Simulation summary

crystal; method; remark; dissociation energy D_0 [eV]
the gas-phase dissociation TaCl2⁺ → TaCl + Cl⁺; ωB97M-V//ωB97X-D3(BJ); "not checked against measurements; includes a large, rough spin-orbit shift; a ground state's spin is unsure"; 10.18